NbAsTe [C2/m, no. 12], W atom occupying a Nb lattice site (W_Nb), 1 in 10
functional: GGA-PBEsol
average DOS within approximately ±0.4 eV of the Fermi level: 0.675 states/eV per atom

Co3NiO8 [R-3m], sheet, 2 layers
functional: r²SCAN-L
electron work function: 7.82 eV

Ag2PbBr4 [C2/m], S substituting for Br (2-fold site), 1 in 16
functional: mBEEF
remark: doubtful: it includes the strain energy of another functional's geometry
substitution energy: 1.74 eV

ScCuSe2 (110) [C2/m, no. 12], 11.1 Å film
functional: DFT-LDA
remark: doubtful: it includes the strain energy of another functional's geometry
surface energy γ: 0.77 J m-2

Li2Ga2SeTe3 [C2]
functional: GGA-PBEsol
formation energy from the elements: -0.65 eV atom⁻¹

epsilon-In2S3 (11-20), 6.6 Å film
functional: PBEsol+D3(BJ)
surface energy γ: 0.80 J m-2

CuGaCl2I2 [P1, no. 1], Te atom occupying a Cl lattice site (Te_Cl) (site 1 of 2), 1 in 12
functional: r²SCAN+D4
calculated largest gap near EF: 1.729 eV
calculated HOMO-LUMO energy gap ΔEHL: 0.618 eV

Y5Co2Pt [Fmmm, no. 69], Fe atom occupying a Co lattice site (Fe_Co), 1 in 8
functional: optB88-vdW
remark: doubtful: it includes the strain energy of another functional's geometry
substitution energy: 0.47 eV